{"formula": "B-type Sc2O3", "sg": "C2/m", "case": "O vacancy, site 4i at 0.03 0 0.66, in the growth that favours it most", "xc": "r²SCAN with HSE06 band edges", "remark": "further charges may be stable", "formation energy with Fermi level in mid gap [eV]": -1.87}
{"formula": "BN", "case": "Fe hopping between interstitial positions, hexagonal, q=0, unpaired electrons: 2", "xc": "RPA+ on HSE06's orbitals", "remark": "this method missed its lab check", "migration barrier (within the (0 0 1) plane) [eV]": 0.71}